Compound	Space group	Method	Surface energy [J/m²]
(110) Sn4ZnPt5Pd4Sc5 surface	I-4	LDA	1.49